AlN(10-10), with one OH on each top Al and one H on each top N, etch step *Al + *NH2 + HBr(g) → *Al-Br + NH3(g) (HBr turning NH2 into NH3; once the site has reacted with 1 HBr), 0.93 nm² cell
functional: rev-vdW-DF2//r²SCAN+rVV10
remark: not checked against measurements; the surface is metastable, as it has a lower form
ΔE_rxn with reactants and products at infinite separation: 0.30 eV

Si nitride Si-N bond cleavage by HF2⁻ (Si(NH2)2(OH)-NHSiH3 cluster, aqueous phase), no extra explicit H2O, [etchant] = 1 M, associative mechanism
functional: ωB97M-V/SMD//B3LYP-D4
remark: this method missed its lab check; with so few waters the separated reactants lie too high, so the etchant seems too reactive
electronic energy change on forming the reactant complex from the isolated reactants: -34.7 kJ mol⁻¹
ΔE‡_el (separated reactants → TS1, Si-F bond formation): 8.9 kJ mol⁻¹
ΔEel (separated reactants → INT1 adduct): -79.4 kJ mol⁻¹
ΔE_elec of the H-transfer transition state TS2 vs. separated reactants: 2.0 kJ mol⁻¹
relative electronic energy of the second intermediate (adduct, separated reactants set to zero): -44.0 kJ mol⁻¹
E_elec(TS3, Si–N cleavage) − ΣE_elec(isolated reactants): -42.1 kJ mol⁻¹

(101) surface of α-cristobalite SiO2 with 4.9 Q³ silanols/nm², band of the antisymmetric deformation of CH3 bonded to Si (6 modes per cell) at the reacting site before the step O-SiMe3* + Al2Me6 → O-Al2Me5* + SiMe4 (earlier: SiMe3(NMe2) binds at O-H and loses NMe2 as HNMe2), slab model with a cell area of 1.6 nm²
functional: rev-vdW-DF2
remark: such values missed their lab check in r2SCAN+rVV10
intensity-weighted average harmonic wavenumber: 1415 cm^-1

SiH2Cl on NiSi(111) (Ni/Si termination) precovered by 1-dimethylamino-2-propoxide at 1.9 per nm², 1.54 nm² cell, dmap: 1-dimethylamino-2-propoxide
functional: optB88-vdW//rev-vdW-DF2
remark: the same calculation in rev-vdW-DF2 missed its lab check on clean surfaces; the layer has a lower arrangement that the search missed
ΔEf (vs. SiH4(g), HCl(g), H2(g)): -1.81 eV

hexagonal boron nitride, O-O pair (O_N–O_N), at the measured lattice, charge -1, spin 1/2, about C1 symmetry, nucleus: B with 2 N at 1.45 to 1.48 Å and 1 B at 1.63 Å, 1.63 Å from the atom with the most spin
functional: hybrid DFT (HSE06)
remark: in a test radical the isotropic part was over 25% off the all-electron value
isotropic ¹¹B hyperfine coupling constant: 8.97 MHz
¹¹B anisotropic hyperfine constant b (A∥ = a + 2b): 16.9 MHz

zinc-blende GaAs (space group F-43m), S on As's site next to interstitial H, net spin 0 μB at charge +2 and 1 μB at charge +1, in a metastable form at charge +1
functional: HISS + one-dimensional multiphonon theory with HSE06 coupling
remark: one charge is never the lowest (negative U); the pair isn't bound at some charges; such values missed their lab check badly, and real capture can be far faster
direct MPE hole capture cross section at 300 K (initial charge +1): 2.1e-19 cm²

monoclinic HfO2 (space group P21/c), Nb on Hf's site next to Sn on Hf's site, charge 0, spin 1/2, about C1 symmetry, nucleus: Hf with 7 O at 2.05 to 2.25 Å, 3.4 Å from the atom with the most spin
functional: r²SCAN on HSE06 geometries
Voronoi spin population of the atom: 0.009 electrons

HfZrO4 (space group Pc), W on Hf's site next to interstitial H, net spin 1 μB at charge 0 and 2 μB at charge -1, in a metastable form at charge -1
functional: DD-r²SCAN
remark: such values missed their lab check
energy released on relaxing charge state 0 from the equilibrium geometry of charge state -1 to its own: 1.57 eV
energy released on relaxing charge state -1 from the equilibrium geometry of charge state 0 to its own: 1.60 eV

clean GaN(10-10), C atom (in C4H10AlO; bonded to 3 H and Al) of reacted AlMe2(OiPr) (split into C4H10AlO (on Ga and N) and CH3 (on Ga)), surface coverage 1.01 nm⁻²
functional: HSE06 ΔSCF on r²SCAN+rVV10 geometries
remark: its lab check passed, but had no case like this; other products may be lower
C 1s core-level binding energy (CLBE, from the surface's pre-adsorption vacuum level, aligned to one measured peak): 288.77 eV

amorphous In-Ga oxide (In:Ga = 2:1), Ga atom (bonded to 4 O; 3.32 Å from the defect) at two interstitial H from a split H2 (charge 0; as one H on metal and a hydroxyl; the metals nearest to either H are In at 1.7 Å, Ga at 2.5 Å, In at 2.7 Å, In at 2.8 Å and In at 3.0 Å)
functional: DFT (r2SCAN)
remark: such values missed their lab check; a learned potential made the glass
gallium-71 quadrupolar coupling C_Q: 25.2 MHz
quadrupole asymmetry parameter η: 0.81

atomically adsorbed bromine on Ta-covered Al3Ta(110) (Al-terminated, initial Ta coverage 17.9 per nm²), periodic surface cell of 1.4 square nanometres
functional: optB88-vdW//rev-vdW-DF2
remark: the same calculation in rev-vdW-DF2 missed its lab check on clean surfaces
energy of adsorption (negative = exothermic): -4.70 eV
coverage-induced change in adsorption energy from the clean surface (positive if weaker): -1.27 eV

β-gallium sesquioxide, Fe-N pair (Fe_Ga–N_O), charge +1, spin 5/2, on the Ga site with 6 O at a mean 2.00 Å and the O site with 3 Ga at a mean 1.87 Å, about Cs symmetry, nucleus: O with 3 Ga at 1.82 to 2.06 Å and 1 Fe at 2.13 Å, 2.13 Å from the atom with the most spin, mean of 2 alike
functional: hybrid DFT (HSE06)
¹⁷O A_iso: -9.48 MHz
A_dip(¹⁷O) (A∥ = A_iso + 2A_dip): -2.67 MHz
electric quadrupole interaction constant eQV_zz/h of O-17: -2.88 MHz
η: 0.60
Voronoi spin population of the atom: 0.069 electrons
s-orbital spin population in the atom's PAW sphere: 0.006 electrons

α-AlF3(01-12) (CN = 5 site), ligand transfer F* + SiHCl(CH3)2 → H* + SiFCl(CH3)2, which hands H to a top Al atom (originally bonded to 5 F), in-plane supercell area: 1.92 nm2
functional: r²SCAN+rVV10
d(H–Al) of the new bond in the product: 1.65 Å

F occupying the oxygen site in amorphous 1:4:1 In-Ga-Zn oxide, mean value over the sites
functional: DFT (r2SCAN)
remark: a learned potential made the glass; not checked against measurements; a lower hop is often missed; one hop doesn't show how mobile it is
lowest single-hop migration barrier of F, charge +1: 1.57 eV

(0001)-oriented α-Al2O3 with a hydroxylated surface (15.3 bridging OH sites/nm²), band of the rock of CH3 bonded to Si (the 2nd highest in wavenumber of 3 such; 2 modes per cell) at the reacting site before the step O-SiMe3* + ZnEt2 → O-ZnEt* + SiMe3Et (earlier: SiMe3(NMe2) binds at O-H and loses NMe2 as HNMe2), slab model with a cell area of 1.4 nm²
functional: DFT (PBEsol)
remark: not checked against measurements
integrated IR absorption intensity per cell, polarised along the surface normal: 2.0 km/mol

gas-phase DEA reaction TaCl2Br3 + e⁻ → TaClBr3 + Cl⁻
functional: CCSD(T)//ωB97X-D3(BJ)
remark: not checked against measurements
Eth (thermochemical, 0 K): -0.01 eV

gaseous GeHMe2, name: hydridodimethylgermanium
functional: binary-encounter-Bethe (BEB) theory on G0W0 levels//ωB97X-D3(BJ)
remark: not checked against measurements
total EI cross section (8 eV): 0.0226 Å²
total EI cross section (10 eV): 0.374 Å²
total EI cross section (12 eV): 0.896 Å²
total EI cross section (15 eV): 2.14 Å²
total EI cross section (20 eV): 4.82 Å²
total EI cross section (30 eV): 8.31 Å²

gaseous Pt(OAc), name: (acetato)platinum
functional: G0W0@ωB97X-D3(BJ)//ωB97X-D3(BJ)
remark: not checked against measurements
binding energy of the occupied level numbered 7 from the HOMO, degenerate sets counted once: 9.9 eV
binding energy of the occupied level numbered 8 from the HOMO, degenerate sets counted once: 11.2 eV
binding energy of the occupied level numbered 9 from the HOMO, degenerate sets counted once: 11.4 eV
binding energy of the occupied level numbered 10 from the HOMO, degenerate sets counted once: 11.9 eV
binding energy of the occupied level numbered 11 from the HOMO, degenerate sets counted once: 12.2 eV
binding energy of the occupied level numbered 12 from the HOMO, degenerate sets counted once: 12.2 eV

an O vacancy near the interface of amorphous La2O3 on amorphous HfO2, 4.5 Å into the amorphous La2O3 from interface 2, at a site bonded to 4 La
functional: hybrid DFT (HSE06)
remark: one site in one model
total spin moment in charge state 0: 0.00 Bohr magnetons
shortest La-La distance across the vacancy in charge state 0: 3.77 Å
Hirshfeld spin on the main spin-bearing atom, La, q = 0: -0.13 Bohr magnetons

HfI4 + GeH2 → Hf(GeH2I)I3 (insertion, gas phase)
functional: r²SCAN-D4//ωB97X-D3(BJ)
remark: the same calculation in ωB97M-V missed its lab check on transition metals' reaction enthalpies; the bond is only partly broken in the product
reaction enthalpy ΔHr (298 K): -126.3 kJ mol⁻¹

single O2 molecule in an interstitial position in amorphous 1:1 In-Ga oxide
functional: DD-PBE0
remark: a learned potential made the glass; not checked against measurements; only 4 of 8 sites gave a value; it may sooner change its charge at most sites; a lower hop is often missed; one hop doesn't show how mobile it is; the sites that gave a value needn't be typical
O2 migration barrier standard deviation (lowest single hop per site, over sites next to voids, defect charge 0): 0.55 eV

hydroxyl-covered hexagonal La2O3(0001) bearing 10.0 OH groups per square nanometer, N atom (in C6H16N2Zr; bonded to 2 C and Zr; accepting an H bond from O; one of 2 alike) of the adsorbed product of the step O-H* + O-Zr(NEtMe)3* → (O)2Zr(NEtMe)2* + HNEtMe (earlier: Zr(NEtMe)4 binds at O-H and loses NEtMe as HNEtMe), surface coverage 0.83 nm⁻²
functional: r²SCAN ΔSCF on r²SCAN+rVV10 geometries
remark: its lab check passed, but had no case like this; one of several forms of this termination; the surface is metastable, as it has a lower form; the product may have lower forms; a little less sure, as it converged slowly
N 1s core-level binding energy (CLBE, from the surface's pre-adsorption vacuum level, aligned to one measured peak): 400.77 eV

the aqueous equilibrium [Cu(C3H4N2)2(H2O)4]²⁺ ⇌ [Cu(C3H4N2)2(OH)(H2O)2]⁺ + H2O + H⁺, ligand, in any protonation state: pyrazole
functional: ωB97M-V/SMD//B3LYP-D4 with no outer waters and a literature proton hydration energy
remark: this method missed its lab check; the method's mean absolute error on like measurements is 4.1 log units
pK_a at 25 °C: 4.1
ΔG°_rxn(25 °C): 23.4 kJ mol⁻¹

amorphous oxide with a metal composition of In:Ga:Zn = 1:3:6, O atom (neighbours Ga at 1.93 Å (which has 4 O), Zn at 1.97 Å (4 O), Zn at 1.99 Å (3 O), In at 2.16 Å (5 O); 2.54 Å from the defect) at an O vacancy (charge +2; the missing O was bonded to 1 Ga and 3 Zn; nearest metals Zn at 2.0 Å, Zn at 2.5 Å, Zn at 2.8 Å, Zn at 2.8 Å and Ga at 3.0 Å)
functional: HSE06 ΔSCF on r²SCAN geometries
remark: not checked against measurements; a learned potential made the glass; includes a lasting rearrangement of the glass; without the cell's charged background, about 0.2 eV higher per unit of positive charge
XPS chemical shift ΔEb of the O 1s level relative to its mean in the defect-free film: 1.23 eV